Computed values

Formula & Symmetry & Functional & Calculated band gap E$_{g}$ [eV] \\
\hline
monoclinic Ag$_{2}$C$_{3}$CuN$_{3}$S$_{3}$ & #8 & HSE06 & 3.26 \\